Computed values

r²SCAN run on Fr2K2OCl2 (I4/mmm) finished: energy of formation = -1.76 eV/atom
GGA-PBEsol run on ordered Al0.2Ga0.8P0.8Sb0.2 (R3m) finished: energy of formation = -0.33 eV/atom
PET-OMat-S (machine-learned potential) run on LiAlSiSe4 (I-4) finished: energy of formation = -0.80 eV/atom
r2SCAN+rVV10 run on Hg6S2Te3Se (P1) finished: energy of formation = -0.19 eV/atom
r²SCAN run on BaIn2 (P6/mmm) finished: energy of formation = -0.60 eV/atom
GGA-PBEsol run on ScPS2 (C2/c) finished: energy of formation = -0.93 eV/atom
r²SCAN run on In4Al2AsP5 (P3m1) finished: energy of formation = -0.47 eV/atom
rSCAN run on InGa5Sb5As (P3m1) (remark: doubtful: it includes the strain energy of another functional's geometry) finished: energy of formation = -0.25 eV/atom
r²SCAN run on ordered Mg0.25Cd0.75S0.25Te0.75 (P3m1) finished: energy of formation = -0.76 eV/atom
r2SCAN+D3(BJ) run on ordered In0.8Ga0.2As0.8Sb0.2 (R3m) finished: energy of formation = -0.30 eV/atom
r²SCAN run on ScZn2Al (P4/mmm) finished: energy of formation = -0.36 eV/atom
r²SCAN run on Sn5PbC4Ge2 (P1) finished: energy of formation = 0.72 eV/atom